Calculated properties

TiNb2B4 (Immm) by r²SCAN => shear modulus 226 GPa, Young's modulus 530 GPa
GaGe3 (I-42d) by r2SCAN+rVV10 => shear modulus 15 GPa, Young's modulus 41 GPa